[DFT (PBEsol)] 6-atom copper cluster supported on monolayer HfS2 in the 1T phase, lowest form found, unreacted with the surface (remark: the same calculation in r2SCAN+rVV10 missed its lab check): binding energy per atom against isolated adatoms (positive if bound) = -0.39 eV, energy to detach one atom as an isolated adatom = -0.52 eV, energy per atom relative to the bulk metal = 1.19 eV, binding energy per atom against free atoms (positive if bound) = 2.89 eV, energy to split into adsorbed clusters of 4 and 2 atoms = -0.02 eV, energy to split into adsorbed clusters of 3 and 3 atoms = 0.77 eV
[r2SCAN+rVV10] InP(110)-supported Cu_2 cluster (bare support), lowest form found, unreacted with the surface (remark: this method missed its lab check; an atom lies within the surface; includes the cost of raising sunken adatoms to the surface; rests on an intact structure that is metastable against reacting with the surface): binding energy per atom against isolated adatoms (positive if bound) = 0.45 eV, energy to detach one atom as an isolated adatom = 0.89 eV
[r2SCAN+rVV10] Al_2 on TiN(111) whose next N layer is fully replaced by NH, lowest form found, unreacted with the surface (remark: this method missed its lab check; an idealized termination): binding energy per atom against isolated adatoms (positive if bound) = -0.16 eV, energy to detach one atom as an isolated adatom = -0.32 eV, energy per atom relative to the bulk metal = 0.34 eV, binding energy per atom against free atoms (positive if bound) = 3.40 eV
[r2SCAN+rVV10] a 4-atom Rh cluster on bare ZrN(100), lowest form found, unreacted with the surface (remark: this method missed its lab check): binding energy per atom against isolated adatoms (positive if bound) = 0.39 eV, energy per atom relative to the bulk metal = 0.84 eV, binding energy per atom against free atoms (positive if bound) = 4.95 eV, energy to split into adsorbed clusters of 2 and 2 atoms = 0.37 eV